r²SCAN gives CaFe₄N₄ [I4/m] a volume of 11.2 Å³/atom.
r2SCAN+U gives Zn₂FeScO₅ [Pm] a volume of 11.6 Å³/atom.